Relaxed structures from a DFT study of the reaction SiH3Cl* → SiH3* + Cl* on Si-terminated tetragonal MoSi2(112) precovered with 16.9 F per nm²

They can include metastable forms and reference structures, such as a clean host or a free molecule. Learned potentials proposed many of the starting structures, and made any amorphous part.

A slab (F21Mo24Si60), relaxed in rev-vdW-DF2 with the first 48 atoms held:
105
Lattice="12.8556 0 0 -3.222 9.6417 0 0 0 27.5" pbc="T T F"
Si 3.178 3.18 6
Si 9.606 3.18 6
Si -0.039 6.394 6
Si 6.389 6.394 6
Si 3.172 9.608 6
Si 9.6 9.608 6
Si 5.609 2.397 6.673
Si 12.036 2.397 6.673
Si 2.392 5.611 6.673
Si 8.82 5.611 6.673
Si -0.825 8.825 6.673
Si 5.603 8.825 6.673
Mo 1.581 1.583 7.321
Mo 8.009 1.583 7.321
Mo 4.793 4.797 7.321
Mo 11.22 4.797 7.321
Mo 1.576 8.011 7.321
Mo 8.004 8.011 7.321
Si 3.982 0.769 7.968
Si 10.41 0.769 7.968
Si 0.765 3.983 7.968
Si 7.193 3.983 7.968
Si 3.977 7.197 7.968
Si 10.404 7.197 7.968
Si 3.196 3.199 8.641
Si 9.624 3.199 8.641
Si -0.02 6.413 8.641
Si 6.407 6.413 8.641
Si 3.191 9.627 8.641
Si 9.619 9.627 8.641
Mo 5.597 2.385 9.289
Mo 12.024 2.385 9.289
Mo 2.38 5.599 9.289
Mo 8.808 5.599 9.289
Mo -0.836 8.813 9.289
Mo 5.591 8.813 9.289
Si 1.57 1.571 9.937
Si 7.997 1.571 9.937
Si 4.781 4.785 9.937
Si 11.209 4.785 9.937
Si 1.564 7.999 9.937
Si 7.992 7.999 9.937
Si 4 0.787 10.609
Si 10.428 0.787 10.609
Si 0.784 4.001 10.609
Si 7.212 4.001 10.609
Si 3.995 7.215 10.609
Si 10.423 7.215 10.609
Mo 3.169 3.164 11.231
Mo 9.595 3.186 11.237
Mo 3.173 9.595 11.235
Mo 9.595 9.608 11.201
Mo -0.022 6.399 11.289
Mo 6.379 6.403 11.255
Si -0.831 8.786 11.879
Si 5.55 2.341 12.017
Si 11.962 2.397 11.971
Si 2.368 5.513 12.029
Si 8.781 5.604 12.004
Si 5.569 8.786 12.049
Si 7.991 1.585 12.434
Si 4.787 4.789 12.44
Si 1.52 1.566 12.499
Si 11.199 4.795 12.486
Si 1.594 8.006 12.452
Si 8.03 8.065 12.503
Mo -2.413 7.253 13.103
Mo 3.981 0.743 13.226
Mo 10.452 0.853 13.228
Mo 0.771 3.957 13.222
Mo 7.243 4.061 13.211
Mo 3.989 7.236 13.261
Si 9.563 9.596 13.714
Si -0.305 6.181 13.88
Si 9.08 2.664 14.225
Si 5.897 5.848 14.254
Si 2.576 2.393 14.473
Si 2.484 8.934 14.453
Si -1.04 9.074 14.492
F 6.13 3.123 14.989
Si 8.655 5.144 15.038
F 9.369 6.65 15.02
F 9.357 0.024 15.111
Si 5.255 1.724 15.075
F -0.291 3.044 15.098
Si 2.034 4.915 15.119
F 2.994 6.253 15.09
Si 5.339 8.222 15.106
F 10.141 4.364 15.194
F 6.857 7.404 15.21
F 6.697 0.757 15.284
F 3.483 3.874 15.25
F 0.325 6.701 15.318
Si 11.598 1.728 15.421
F 8.541 2.416 15.736
F 5.449 5.462 15.767
F 2.007 2.008 15.935
F 2.074 8.481 15.944
F -1.1 8.875 16.079
F 12.497 0.618 16.194
F 8.113 5.125 16.53
F 4.788 1.788 16.591
F 1.595 4.813 16.637
F 4.848 8.161 16.613
F 10.83 2.277 16.703
